Simulation summary

[optB88-vdW//rev-vdW-DF2] the reaction Ru(C6H6)(chd)* → Ru(C6H6)* + chd* on Ru(0001) precovered with 7.5 O per nm², 1.59 nm² cell, chd: 1,3-cyclohexadiene (remark: the same calculation in rev-vdW-DF2 missed its lab check on clean surfaces' barriers; the clean surface's value is doubtful; it binds differently on the clean surface): energy of the transition state less that on the clean surface, both relative to the gas = 2.16 eV
[r2SCAN+rVV10//rev-vdW-DF2] H–H bond breaking (H2* → 2 H*) on Rh(111) at an acac precoverage of 2.5 per nm², 1.57 nm² cell, acac: acetylacetonate (remark: the same calculation in rev-vdW-DF2 missed its lab check on clean surfaces' barriers; the slab's lower magnetic state isn't used; the clean surface's cell may differ in width): energy of the transition state less that on the clean surface, both relative to the gas = 0.17 eV
[optB88-vdW//rev-vdW-DF2] dissociation of adsorbed MoOCl4 into adsorbed MoOCl3 and Cl on Zn-precovered Mo(110) (14.3 Zn atoms per nm²), in-plane cell area 1.12 nm² (remark: the same calculation in rev-vdW-DF2 missed its lab check on clean surfaces' barriers; DFT didn't follow the whole path; it binds differently on the clean surface; the clean surface's value is doubtful): energy of the transition state less that on the clean surface, both relative to the gas = 3.79 eV
[rev-vdW-DF2] reaction Ir(MeCp)(chd)* → Ir(cyclo[C(CH2)CHCHCHCH])(chd)* + H* on Ir(111) precovered with 3.7 NH per nm², 1.61 nm² cell, chd: 1,3-cyclohexadiene (remark: this method missed its lab check on clean surfaces' barriers; the search may have missed a lower arrangement of the layer; it binds differently on the clean surface): energy of the transition state less that on the clean surface, both relative to the gas = 0.74 eV